{"formula": "monoclinic In2NP", "sg": "Cm, monoclinic", "case": "neutral missing In atom (site 5 of 6), 36-atom cell", "xc": "mBEEF", "remark": "doubtful: the moment doesn't fit the electron count, so bands are partly filled on this k-mesh", "computed energy separation between the highest filled and lowest empty states [eV]": 0.000}
{"formula": "MgBeSi2P4", "sg": "I-4", "case": "Ga substituting for Si (site 1 of 2), 1 in 10", "xc": "MS2", "computed energy separation between the highest filled and lowest empty states [eV]": 0.000}
{"formula": "orthorhombic In8N3As5", "sg": "Pmm2, orthorhombic", "case": "P on the As site (site 1 of 3), 1 in 10", "xc": "HSE06 hybrid DFT", "computed energy separation between the highest filled and lowest empty states [eV]": 0.000}
{"formula": "triclinic K3Cd3OCl8", "sg": "P1, triclinic", "case": "middle pair", "xc": "r2SCAN meta-GGA", "computed energy separation between the highest filled and lowest empty states [eV]": 1.453}
{"formula": "tetragonal Cu2ZnGeTe4", "sg": "I-42m, tetragonal", "case": "Sn on the Zn site, 1 in 4", "xc": "HSE06 hybrid DFT", "computed energy separation between the highest filled and lowest empty states [eV]": 0.000}
{"formula": "cubic BaSi2", "sg": "P4332, cubic", "xc": "N12", "computed energy separation between the highest filled and lowest empty states [eV]": 0.000}
{"formula": "chalcostibite CuSbS2", "case": "vanadium on the Sb site, 1 in 8", "xc": "TPSSh", "computed energy separation between the highest filled and lowest empty states [eV]": 0.868, "net spin magnetisation per cell [μB]": 2, "highest spin moment of any atom [μB]": 1.927}
{"formula": "rock-salt SnTe", "sg": "Fm-3m", "case": "Li substituting for Sn, 1 in 16", "xc": "HSE06 hybrid DFT", "computed energy separation between the highest filled and lowest empty states [eV]": 0.000}
{"formula": "hexagonal WMo3S6Te2", "sg": "P-6m2, hexagonal", "case": "Fe on the Mo site (next to 6 S), 1 in 9", "xc": "HISS", "remark": "doubtful: the moment doesn't fit the electron count, so bands are partly filled on this k-mesh", "computed energy separation between the highest filled and lowest empty states [eV]": 0.000, "net spin magnetisation per cell [μB]": 1.778, "highest spin moment of any atom [μB]": 3.782}
{"formula": "orthorhombic In3P2As", "sg": "Pmm2, orthorhombic", "case": "Sb on the As site, 1 in 4", "xc": "DFT (PBEsol)", "computed energy separation between the highest filled and lowest empty states [eV]": 0.000}
{"formula": "monoclinic InGa5AlSb7", "sg": "Cm, monoclinic", "xc": "optB88-vdW", "computed energy separation between the highest filled and lowest empty states [eV]": 0.000}
{"formula": "monoclinic TaAs2", "sg": "C2/m, monoclinic", "case": "Zr on the Ta site, 6.25% Zr", "xc": "rev-vdW-DF2", "computed energy separation between the highest filled and lowest empty states [eV]": 0.000}
{"formula": "SrCaAuN", "sg": "P21/m", "case": "Ba substituting for Ca, 1 in 8", "xc": "WC", "computed energy separation between the highest filled and lowest empty states [eV]": 0.000}
{"formula": "monoclinic BaAgAsTe3", "sg": "P21/m, monoclinic", "case": "K on the Ba site, 1 in 4", "xc": "rev-vdW-DF2", "computed energy separation between the highest filled and lowest empty states [eV]": 0.000}
{"formula": "monoclinic CdHg4Zn3Te8", "sg": "Cm, monoclinic", "case": "Sb on the Hg site (site 1 of 4), 1 in 12", "xc": "HSE06 hybrid DFT", "computed energy separation between the highest filled and lowest empty states [eV]": 0.000}
{"formula": "trigonal Ta3Nb2V2N7", "sg": "P3m1, trigonal", "case": "Bi on the Ta site (site 3 of 3), 16.7% Bi", "xc": "HSE06 hybrid DFT", "computed energy separation between the highest filled and lowest empty states [eV]": 0.000}
{"formula": "monoclinic Y4Ge7", "sg": "P21, monoclinic", "case": "Sb on the Ge site (site 2 of 7), 1 in 28", "xc": "HSE06 hybrid DFT", "computed energy separation between the highest filled and lowest empty states [eV]": 0.000}
{"formula": "rhombohedral Pb2Sn2SSe3", "sg": "R-3m, rhombohedral", "case": "neutral missing Sn atom, 32-atom cell", "xc": "rSCAN", "computed energy separation between the highest filled and lowest empty states [eV]": 0.000}
{"formula": "monoclinic Cu2CdSnS3Se", "sg": "Cm, monoclinic", "xc": "HISS", "computed energy separation between the highest filled and lowest empty states [eV]": 1.432}
{"formula": "Ga2AlN3", "sg": "Cc", "case": "C substituting for N (site 2 of 3), 1 in 24", "xc": "CAM-B3LYP", "computed energy separation between the highest filled and lowest empty states [eV]": 4.094, "net spin magnetisation per cell [μB]": 1, "highest spin moment of any atom [μB]": 0.477}
{"formula": "Ga5AlN3Sb3", "sg": "Cm", "case": "neutral Al-on-Sb antisite (site 2 of 2), 36-atom cell", "xc": "vdW-DF-C09", "computed energy separation between the highest filled and lowest empty states [eV]": 0.000}
{"formula": "Ba2ZrTiN4", "sg": "P4mm", "case": "C substituting for N (next to 1 Zr), 1 in 16", "xc": "PBE0", "computed energy separation between the highest filled and lowest empty states [eV]": 0.000, "highest spin moment of any atom [μB]": 0.350}
{"formula": "wolframite-type MgMoO4", "sg": "P2/c, monoclinic", "case": "Sc on the Mo site, 1 in 4", "xc": "r2SCAN meta-GGA", "computed energy separation between the highest filled and lowest empty states [eV]": 0.843}
{"formula": "monoclinic Y4Al4O11", "sg": "Pm, monoclinic", "case": "Ca on the Y site (site 1 of 4), 1 in 8", "xc": "HSE06 hybrid DFT", "computed energy separation between the highest filled and lowest empty states [eV]": 0.000, "highest spin moment of any atom [μB]": 0.057}